Computed values

α-quartz SiO2(10-10) with 7.6 vicinal silanols per nm², reaction O-H* + SiMe3(NMe2) → O-SiMe3* + HNMe2 (first ligand exchange), 1.31 nm² cell | HSE06-D3(BJ)//r2SCAN+rVV10 (remark: r2SCAN+rVV10 missed its lab check on barriers; a barrierless path may exist; a higher saddle may lie on the way; a lower path may exist; other bonds change too; the saddle covers only a later part of the step; the saddle covers only part of the step) | activation energy of the reverse reaction starting from the adsorbed products 1.81 eV